Simulation summary

a single H substituting for one O in amorphous In–Si oxide of composition In:Si = 14:1 (charge +1, with H bonded to In at 1.89 Å, In at 1.96 Å, and 2.55 Å from the nearest O) was studied in r2SCAN meta-GGA (remark: a learned potential made the glass; this method's wavenumbers just missed their lab check), where its highest H vibrational frequency in the harmonic approximation equals 1547 cm⁻¹ and its net atomic charge of H from Bader analysis equals -0.47 e.